Calculated properties

We ran PBEsol+D3(BJ) on triclinic C18H12N4 (P-1, no. 2) (at 1.5 GPa) and found that its electron effective mass is 1.02 m_0.

When hexagonal Ba2TlPCl2 (P-6m2, no. 187) (+4.5% biaxial strain in the (0001) plane) is calculated with DFT (r2SCAN), the electron effective mass is 0.41 m_0.

When orthorhombic Sb2TeO6 (Aea2, no. 41) is calculated with TASK, the electron effective mass is 0.48 m_0.

When rhombohedral Sb2Se2Te (R3m, no. 160) (+1.2% shear strain between [11-20] and [0001]) is calculated with rev-vdW-DF2, the electron effective mass is 0.13 m_0.

When monoclinic SnGeSTe (Pm, no. 6) (+3% uniaxial strain along [010], other dimensions held) is calculated with r2SCAN+rVV10, the electron effective mass is 0.26 m_0.

When monoclinic Cd2ZnWO6 (P21/c, no. 14) (+1.5% shear strain between [001] and [010]) is calculated with DFT (r2SCAN), the electron effective mass is 0.78 m_0.

We ran PBEsol+U on rhombohedral Zn2CrAl3O8 (R-3m, no. 166) and found that its electron effective mass is 0.36 m_0.

When β-TeO2 (Pbca, no. 61) (at 2 GPa) is calculated with vdW-DF2, the electron effective mass is 0.54 m_0.

We ran DFT-LDA on trigonal BaHfSb2O8 (P-3m1, no. 164) and found that its electron effective mass is 0.42 m_0.

When rhombohedral In4Te2SeS (R3m, no. 160) is calculated with r2SCAN+D4, the electron effective mass is 0.12 m_0.

We ran r2SCAN-L on C4H11NO2 (P21/c) and found that its electron effective mass is 1.16 m_0.

We ran hybrid DFT (HSE06) on NaAlSe2 (I-42d) and found that its electron effective mass is 0.23 m_0.